crystal, system, method, remark, kt2 (electromechanical coupling) [%]
Ca-Zr co-doped wurtzite AlN with 8.33% Ca and 8.33% Zr on the cation sites, "(0001) growth plane, -3% biaxial strain, disorder represented by a single quasi-random Al40Ca4Zr4N48 supercell", r2SCAN, the same calculation in r2SCAN+rVV10 missed its lab check, 2.9
"GaN (wurtzite), Sc content 50% of cation sites", "(0001) growth plane, -2% biaxial strain, disorder represented by a single quasi-random Ga24Sc24N48 supercell", r2SCAN+rVV10, not checked against measurements, 11.7
"GaN (wurtzite), B content 16.7% of cation sites", "(0001) growth plane, -3% biaxial strain, disorder represented by a single quasi-random Ga40B8N48 supercell", r2SCAN+rVV10, not checked against measurements, 0.1
Be-Ge co-doped wurtzite AlN with 4.17% Be and 4.17% Ge on the cation sites, "zero stress, one Al44Be2Ge2N48 special quasirandom structure (SQS)", r2SCAN, the same calculation in r2SCAN+rVV10 missed its lab check, 5.7